First-principles data

At the r²SCAN level, LiCa6Ni5N6 (space group P2/m, monoclinic) shows a G of 53 GPa and a Young's modulus of elasticity of 136 GPa.
According to r²SCAN, CaFe3O4 (space group I-42m) has a bulk modulus K of 134 GPa.